{"compound": "gas-phase reaction TaF4(NEtMe) → TaF4 + NEtMe", "method": "PBE0-D3(BJ)", "Ta-N internuclear distance to the outgoing ligand in the undissociated reactant [Å]": 1.919, "sum of Wiberg-Mayer bond orders to the leaving ligand": 1.15, "relaxed force constant (1/compliance constant) of the scissile bond [N/m]": 395, "Σq_Bader over the atoms of the leaving ligand, reactant state [e]": -0.36, "bond snapping energy (electronic, unrelaxed fragments) [kJ/mol]": 430}
{"compound": "the gas-phase reaction TaCl5(NMe3) → TaCl5 + NMe3", "method": "PBE0-D3(BJ)", "Ta-N internuclear distance to the outgoing ligand in the undissociated reactant [Å]": 2.491, "sum of Wiberg-Mayer bond orders to the leaving ligand": 0.32, "relaxed force constant (1/compliance constant) of the scissile bond [N/m]": 63, "Σq_Bader over the atoms of the leaving ligand, reactant state [e]": 0.11, "bond snapping energy (electronic, unrelaxed fragments) [kJ/mol]": 167}
{"compound": "the gas-phase reaction Ta(NtBu)(NEt2)3 → Ta(NtBu)(NEt2)2 + NEt2", "method": "PBE0-D3(BJ)", "Ta-N internuclear distance to the outgoing ligand in the undissociated reactant [Å]": 2.004, "sum of Wiberg-Mayer bond orders to the leaving ligand": 0.91, "relaxed force constant (1/compliance constant) of the scissile bond [N/m]": 311, "Σq_Bader over the atoms of the leaving ligand, reactant state [e]": -0.56, "bond snapping energy (electronic, unrelaxed fragments) [kJ/mol]": 413}